free-standing (101) slab of tetragonal (P42/nmc) ZrO2 with 3 cation layers, bare slab, lateral cell dimensions optimized, areas based on the original cut, indices in the 3.6 × 3.6 × 5.2 Å basis
functional: LDA on r²SCAN+rVV10 geometries
remark: not checked against measurements
energy of the parent bulk crystal relative to the bulk monoclinic (P21/c) phase: 54.7 meV per cation

free-standing (001) slab of tetragonal (P42/nmc) HfO2 with 4 cation layers, bare slab, lateral cell dimensions optimized, areas based on the original cut, indices in the 3.6 × 3.6 × 5.2 Å basis
functional: PBEsol on r²SCAN+rVV10 geometries
remark: not checked against measurements
energy of the parent bulk crystal relative to the bulk monoclinic (P21/c) phase: 134.8 meV per cation

a free-standing (100) film of 8 cation layers cut from tetragonal (P42/nmc) Hf0.5Zr0.5O2, indexed on a 3.6 × 3.6 × 5.2 Å cell, Hf and Zr in alternate planes, with 1 × (O replaced by NH) on each face per 37 Å² cell
functional: HSE06 on r²SCAN+rVV10 geometries
remark: not checked against measurements
energy of the parent bulk crystal relative to the bulk monoclinic (P21/c) phase: 124.3 meV per cation